Simulation summary

compound, symmetry, case, theory, result
Ga₂In₄P₃As₃, P3m1, -, HSE06, volume 25.2 Å³/atom
rubidium barium phosphide (RbBaP), F4̄3m, -, PBEsol, mean electron effective mass 0.25 m_e
lanthanum palladium arsenide (LaPdAs), Pnma, fixed YPdAs cell, HSE06, calculated band gap 0.00 eV
Ba2AuCu, R3m, +2.4% uniaxial strain along [1-100], optB88-vdW, "density of states within about 0.2 eV of the Fermi level 0.625 states/eV per atom; mean Fermi velocity 3.675 10⁵ m/s; energy relative to the unstrained cell 2.388 meV/atom; uniaxial stress, positive in tension 0.838 GPa"